First-principles data

Task: estimate the HSE06 hybrid DFT result for an O vacancy (charge +1; the missing O was bonded to 1 Ga and 3 Zn; nearest metals Ga at 2.0 Å, Zn at 2.2 Å, Zn at 2.3 Å, Zn at 2.7 Å and Zn at 3.3 Å) in amorphous Ga-Zn mixed oxide with a molar Ga-to-Zn ratio of 1:2 (remark: not checked against measurements; a learned potential made the glass).
Answer: E(q) − [E(q+1) + E(q−1)]/2 (positive means charge state q is never stable) 0.68 eV

Q: What does HSE06 on r2SCAN geometries give for Mg on Al's site at the threading mixed (a+c) dislocation in AlN [P63mc] (Burgers vector 1/3⟨11-23⟩, line along [0001], glide plane (1-100), lowest core structure found, one defect per 10.0 Å of line) (remark: the same calculation in r2SCAN missed its lab check in Si; may not be converged with the cell's size)?
A: The binding energy to the dislocation (positive = attractive) at a Fermi level 1.35 eV above the VBM is 2.46 eV and the binding energy to the dislocation (positive = attractive) at a Fermi level 4.15 eV above the VBM is 1.24 eV.

Q: What does r2SCAN meta-GGA give for La-substituted Ga0.75Sc0.25N in the layered hexagonal phase, kept flat, with La at 12.5% cation-site occupancy (σ = 0, single SQS configuration, Ga30Sc12La6N48) (remark: not checked against measurements)?
A: The energy relative to the wurtzite phase is 238.1 meV per formula unit.

Task: estimate the ωB97M-V//ωB97X-D3(BJ) result for gaseous IrH2F2 (name: difluorodihydridoiridium).
Answer: Ir 5d component of the MO hosting the attached electron after geometry relaxation of the anion 81 %, F 2p component of the MO hosting the attached electron after geometry relaxation of the anion 18 % and r.m.s. radius of the attached electron's orbital in the geometry-optimised anion 1.3 angstrom

Q: What does LC-ωPBE-D3(BJ)/SMD//B3LYP-D4 give for the reaction between H2O and Al(OH)2(OAlF(OH)(H2O))(H2O) in water yielding AlF(OH)2(H2O) and Al(OH)3(H2O) (in pure water, 1 M undissociated molecules, continuum solvation only) (remark: checked against only a few measurements)?
A: The Gibbs free energy change for the reaction at 25 °C is 41.5 kJ/mol.

Task: estimate the PBEsol on r2SCAN geometries result for a Cu_i center in niobium (Nb) [#229] (remark: not checked against measurements).
Answer: solution energy of Cu relative to bulk Cu 3.05 eV

Task: estimate the r2SCAN+rVV10 result for the etch step *PtF4 + *F → PtF5(g) (the Pt is an adatom, and takes F from the terrace) on Pt(111) with its terrace covered by 3.7 F per nm² (simulation cell with a 1.07 nm² cross-section parallel to the surface) (remark: not checked against measurements; its electronic state is in doubt).
Answer: reaction energy to the adsorbed product in its most stable configuration found 0.64 eV

Task: estimate the ωB97M-V//ωB97X-D3(BJ) result for gaseous Ga(O)H (name: hydridooxogallium) (remark: not checked against measurements).
Answer: vertical ionization energy 9.96 eV, adiabatic IE 9.73 eV, EA_adiab 0.74 eV and vertical detachment energy (VDE) of the anion 1.71 eV

Q: What does r2SCAN meta-GGA give for an In atom (bonded to 4 O; 3.88 Å from the defect) at an O vacancy holding one H (charge +1; as H on metal; the missing O was bonded to 1 In, 1 Ga and 1 Zn; nearest metals Ga at 1.8 Å, Zn at 2.0 Å, In at 2.5 Å, Zn at 3.3 Å and In at 3.8 Å) in a-InGaZnO (In:Ga:Zn = 5:1:6) (remark: such values missed their lab check, which had only other elements; a learned potential made the glass)?
A: The nuclear quadrupole interaction constant C_Q(¹¹⁵In) is 276 MHz and the EFG tensor asymmetry is 0.74.

Task: estimate the ωB97M-V/SMD//B3LYP-D4 result for the aqueous reaction HF + SiH3Br → HBr + SiH3F (undissociated molecules at 1 mol/L in pure water, no explicit solvent) (remark: checked against only a few measurements; the continuum hydrates HF too weakly).
Answer: Gibbs free energy change for the reaction at 25 °C -27.8 kJ/mol and Eel(products) − Eel(reactants) -22.7 kJ/mol

Q: What does r2SCAN+rVV10 give for a (100)-cut slab of B1-MgO (Fm-3m) with 8 cationic layers and vacuum on both sides (1 added O per 35 Å² on each face, bound as peroxide, 2×2 supercell) (remark: not checked against measurements)?
A: The surface energy (mean of both faces, relative to the crystal and free O2 at 0 K) is 1.62 J/m², the energy relative to the bulk rock salt (Fm-3m) phase and free O2 at 0 K is 222.1 meV per cation, the ΔE per O added as peroxide (from bare film + O2, ΔE < 0 favourable) is 0.745 eV, the magnitude of the vacuum potential step across the slab is 0.00 eV and the ionization energy shift with respect to the bare film (referenced to the bulk band edge, average of both faces) is 1.01 eV.

Q: What does rev-vdW-DF2//r2SCAN+rVV10 give for the reaction Al(hfac)3* → Al vacancy + Al(hfac)3(g) at a top Al atom (originally bonded to 4 F and 2 O) on amorphous AlOF (restructured surface, 1.39 nm² supercell) (remark: not checked against measurements; a state may be metastable; crowded by its periodic images; one site of one small amorphous model)?
A: The etch product desorption energy is 1.85 eV.

Q: What does ωB97M(2) with measured sublimation enthalpies give for the reaction Rh(acac)3(g) + 1/2 (CH3)3CNH2(g) → Rh(s) + 3 Hacac(g) + 1/2 CH3CCH(g) + 1/2 HCN(g) (Hacac: acetylacetone (enol), acac: acetylacetonate) (remark: the same calculation in ωB97M-V missed its lab check)?
A: The change in enthalpy on reaction, ΔH, at 298 K is 1.72 eV.

Q: What does B2GP-PLYP-D3(BJ)//ωB97X-D3(BJ) give for gaseous RhF5 (name: rhodium pentafluoride) (remark: the singlet is spin-contaminated, so the true gap is probably about twice this)?
A: The relative electronic energy of the singlet (triplet = 0) is 0.22 eV.

Q: What does HSE06 hybrid DFT give for a N_O center in α-quartz germanium dioxide (global-minimum configuration found for each charge state) (remark: the supercell may bias an open shell's anisotropy; not checked against measurements)?
A: The algebraically smallest eigenvalue of Pij, the elastic dipole tensor, in the 0 charge state (positive if the crystal expands) is -0.4 eV, the intermediate eigenvalue of the elastic dipole tensor in charge state 0 (positive for lattice expansion) is 0.0 eV and the highest principal component of the elastic dipole tensor, P_max (charge state 0, positive for expansion of the host) is 1.6 eV.

Q: What does r2SCAN+rVV10 give for monoclinic (P21/c) Hf0.5Zr0.5O2 with Ga on 9.38% of the cation sites and V on 9.38% of the cation sites (stress-free, one quasi-random Hf13Zr13Ga3V3O64 cell)?
A: The average Z*_Born(Ga) is 3.46 e, the average Z*_Born(Hf) is 5.25 e, the average Z*_Born(Zr) is 5.34 e, the average Z*_Born(V) is 5.43 e and the average Z*_Born(O) is -2.57 e.

Q: What does DFT (PBEsol) give for N at the Σ3 (111)[1-10] symmetric tilt grain boundary in fcc Cu (one solute atom per 0.66 nm²) (remark: only its sign in r2SCAN was checked against measurements)?
A: The change in ideal work of separation per segregant atom, Rice-Wang thermodynamic model, segregant at its most favourable site on either fracture surface (negative if embrittling) is -0.64 eV.

Q: What does harmonic transition-state theory on rev-vdW-DF2 give for the surface step Ti(CH3)I3* + H* ⟶ TiI3* + CH4* on Al3Ti(110) terminated by Al (remark: this method missed its lab check on barriers; a lower path, on which other bonds change too, may exist)?
A: The common logarithm of the rate constant of the forward reaction in s⁻¹ per site, at 200 °C and unit coverages is 1.7, the common logarithm of the rate constant of the forward reaction in s⁻¹ per site, at 300 °C and unit coverages is 3.8, the common logarithm of the rate constant of the forward reaction in s⁻¹ per site, at 400 °C and unit coverages is 5.4 and the log10 of the reverse rate coefficient in s⁻¹ per surface site at 300 °C, for unit coverages of the reacting species is -2.5.

Q: What does DD-PBE0 give for a single N-for-O substitution in amorphous-phase InGaZnO4 (O site with d(O–Ga) = 1.92 Å and d(O–Zn) = 1.94, 1.99, 2.06 Å in the defect-free cell, εF at CBM, μ = ½E(N2) and ½E(O2)) (remark: a learned potential made the glass; not checked against measurements, and a related check on crystals missed; one site in one model)?
A: The formation energy in charge state +1 is 6.41 eV and the formation energy in charge state -1 is 3.19 eV.

Task: estimate the PBE0-D3(BJ) on r2SCAN+rVV10 geometries result for the reaction P-O + NH3 → P-NH2 + H-O of one molecule with one P-O bond in borophosphosilicate glass with three B and two P to 14 Si (modelled as Si28B6P4O75) (at one 1.56 Å bond picked as typical, with the attacked P bonded to 4 O, and the leaving O to 1 P and 1 Si at an angle of 151° to the bond) (remark: the same calculation in r2SCAN+rVV10 missed its lab check on reaction energies; the glass is a bond-switching model).
Answer: overall reaction energy from the free gas molecule and guest-free glass to the product (negative if downhill) -0.10 eV

Q: What does optB88-vdW//rev-vdW-DF2 give for a layer of P adatoms on Si-terminated IrSi (011) (axes b < a < c) (1.57 nm² of surface per periodic cell) (remark: not checked against measurements; the surface itself rearranges; lies above a mixture of thinner and denser layers in rev-vdW-DF2)?
A: The mean formation energy per adsorbate at 11.4 per nm², against PH3(g) and H2(g) is -0.74 eV.

Task: estimate the DFT-LDA result for polar orthorhombic (Pca21) ZrO2 with Sc on 9.38% of the cation sites and V on 9.38% of the cation sites (σ = 0, single SQS configuration, Zr26Sc3V3O64) (remark: not checked against measurements).
Answer: unit-cell edge length a 5.218 angstrom, unit-cell edge b 4.976 angstrom and c-axis lattice constant 5.014 angstrom

Q: What does r2SCAN+rVV10 give for a free-standing (201) slab of antipolar orthorhombic (Pbca) ZrO2 with 8 cation layers (hkl relative to a 10.1 Å × 5.3 Å × 5.1 Å cell, unpassivated) (remark: the same calculation in HSE06 missed its lab check; the k-mesh can miss a band edge)?
A: The ionization energy from the bulk VBM averaged over both surfaces is 6.41 eV.

Q: What does r2SCAN+rVV10 give for perovskite-type SrTiO3 in which lanthanum replaces 1 of the strontium atoms and aluminum replaces 1 of the titanium atoms in 4 formula units (lowest-energy arrangement identified, (110) epitaxial film, biaxial misfit strain 0%, P1, apc ≤ bpc) (remark: not checked against measurements; for one orientation of the dopants; its symmetry isn't settled; omits the quantum motion that keeps real SrTiO3 non-polar; includes local shifts around the defects)?
A: The average polar displacement of Ti along a is 0.001 angstrom, the mean Ti polar displacement ⟨ub⟩ is 0.006 angstrom and the mean Ti polar displacement along the c axis is 0.006 angstrom.

Task: estimate the rev-vdW-DF2//r2SCAN+rVV10 result for the reaction C2H5* → H* + C2H4(g) (β-hydride elimination; the group's β H atom goes to the Si atom that bore the alkyl) at two bonded surface atoms (Si-C2H5 and C-H) on otherwise H-covered 4H-SiC(11-20) (1.07 nm² cell) (remark: not checked against measurements).
Answer: activation energy 4.40 eV and reverse activation energy from the adsorbed products 3.21 eV

Q: What does rev-vdW-DF2 give for CH3CH2CH3_ads on molybdenum (110) (remark: this method missed its lab check)?
A: The ΔE_ads (negative for stable adsorption) is -0.37 eV and the reaction energy of formation from gaseous CH4 and gaseous H2 is 0.96 eV.

Q: What does ωB97M(2)//PBE0-D3(BJ) give for the gas-phase reaction Si(NMe2)3(OEt) → Si(NMe2)2(OEt) + NMe2 (remark: not checked against measurements)?
A: The bond dissociation enthalpy (BDE) at 298 K is 425.8 kJ/mol.

Task: estimate the PBE0-D3(BJ)/SMD//B3LYP-D4 result for the process H2O + GeH(GeH3)2(SiH3) → GeH4 + GeH(OH)(GeH3)(SiH3) in the aqueous phase (in pure water, 1 M undissociated molecules, continuum solvation only) (remark: checked against only a few measurements).
Answer: Gibbs free energy change for the reaction at 25 °C 29.8 kJ/mol

Q: What does HSE06 ΔSCF give for an added N atom (bonded to 3 Si at 1.79 to 1.85 Å; 1.2 Å into the Si from the interface) at a Si dangling bond (backed by three Si, a model of the Pb1 centre) with N in place of the Si (charge 0; 1.2 Å into the Si from the interface) in a stack of SiO2/Si(001) (remark: atoms' shifts narrowly missed their lab check; one small model of the interface)?
A: The N 1s peak position in binding energy (zero at the Si VBM, one-point experimental calibration) is 397.32 eV.

Task: estimate the r2SCAN ΔSCF on r2SCAN+rVV10 geometries result for a Br atom (bonded to 3 Ir of the surface) of reacted HBr (split into Br (on Ir) and H (on Ir)) on clean Ir(111) (0.98 nm⁻² coverage) (remark: not checked against measurements; other products may be lower).
Answer: Br 3d5/2 binding energy shift relative to Br bonded to H in gas-phase HBr (work function of the adsorbate-free surface added) -2.55 eV, ΔBE_initial(Br 3d5/2) vs. Br bonded to H in HBr(g), with Φ of the adsorbate-free surface added 1.78 eV and final-state contribution to the Br 3d5/2 core-level shift relative to Br bonded to H in gas-phase HBr, with the work function of the adsorbate-free surface added -4.33 eV

Q: What does DFT-LDA give for cubic zinc-blende AlN with Ge substituted on 18.8% of the cation sites and 6.25% of the cation sites left vacant for charge compensation (σ = 0, single SQS configuration, Al36Ge9N48) (remark: not checked against measurements)?
A: The unit-cell edge length a is 4.358 angstrom.

Q: What does ωB97M-V//r2SCAN+rVV10 give for atomic Cl adsorbed on bare anatase TiO2(101) (adsorbate density 0.86 nm^-2) (remark: not checked against measurements)?
A: The binding energy to the surface (negative if bound) is -0.35 eV and the adsorption energy referenced to half a gas-phase Cl2 molecule is 0.90 eV.